Computed values

Calculations on the point defect Al_Zr in monoclinic zirconia [P2₁/c] (charge 0, spin 1/2, about C1 symmetry, nucleus: Zr with 7 O at 2.04 to 2.30 Å, 4.77 Å from the atom with the most spin) with DD-PBE0 on HSE06 geometries (remark: a lower, rearranged state exists) yield a quadrupole coupling eQVzz/h of ⁹¹Zr of -28.4 MHz and a net spin on the atom (in its Voronoi cell) of 0.001 electrons.